Simulation summary

| Crystal | Space group | Case | Theory | Remark | Work function minus that of the bare surface [eV] |
|---|---|---|---|---|---|
| Co | Fm-3m, #225 | Si impurity on the (111) surface, Si substituting for an edge Co atom of the close-packed B-type step (triangular microfacet) on unreconstructed vicinal (332), terrace width 11.3 Å, one Si per 7.3 Å of step | DFT (PBEsol) | converged only to about 0.04 eV | 0.08 |
| Ir | Fm-3m, #225 | Cu impurity on the (111) surface, Cu_ad bound to the close-packed B-step with a triangular microfacet, one adatom per 8.1 Å step length, non-reconstructed (332) vicinal slab, 12.5 Å terraces | DFT (PBEsol) | converged only to about 0.04 eV | -0.11 |
| Cu | Fm-3m | solute Co on the (100) surface, unreconstructed, with the step along [011], on the vicinal (9 -1 1) surface with terraces 11.4 Å wide, one Co per 7.6 Å of step, with Co in place of a top-layer Cu atom at the step's foot | DFT (PBEsol) | converged only to about 0.04 eV | 0.10 |
| Ru | P6_3/mmc, #194 | I atom adsorption on the (0001) surface, I adsorbed at the A-type step (close-packed, square microfacet) of unreconstructed (01-19), steps alternating A/B, terraces 10.5 Å wide on average, 8.1 Å of step per I, coordinated to 2 Ru at the step edge, 2 at the step foot and 1 on the terrace | DFT (PBEsol) | converged only to about 0.04 eV | -0.14 |
| Mo | Im-3m, #229 | B atom adsorption on the (110) surface, unreconstructed vicinal (5 4 -1) surface, steps along [1-11], 11.5 Å terraces, one B per 8.1 Å of step, B at the step bonded to 2 step-foot, 1 terrace and 1 step-edge Mo | DFT (PBEsol) | converged only to about 0.04 eV | 0.08 |
| Rh | Fm-3m, #225 | Mo impurity on the (111) surface, Mo_ad bound to the close-packed B-step with a triangular microfacet, one adatom per 8.0 Å step length, non-reconstructed (332) vicinal slab, 12.3 Å terraces | DFT (PBEsol) | converged only to about 0.04 eV | -0.15 |